First-principles data

We ran r2SCAN+rVV10 on a free-standing (101) film of 6 cation layers cut from anatase (I41/amd) TiO2 (2×1 cell, bare, doped with 2 Lu for Ti and 1 O vacancy per 39 Å² cell, dopants in the second cation layer) (remark: this method missed its lab check) and found that its E_seg of Lu from mid-film, negative = favorable is -0.058 eV per Lu.

We ran r2SCAN+rVV10 on a substrate-free ZrO2 film with a thickness of 6 cation layers, cut parallel to the (001) plane of the polar Pca21 crystal (polar axis c, 1×2 cell, with 2 × (OH⁻ added on the positive face and H⁺ added on the negative face), doped with 2 Lu for Zr and 1 O vacancy per 53 Å² cell, dopants in the outermost cation layer at the polarization's positive face) (remark: this method missed its lab check; the doped film is only metastable with the dopants in the middle; includes a rearrangement of a face with the dopants in the middle) and found that its E_seg of Lu from mid-film, negative = favorable is 0.017 eV per Lu.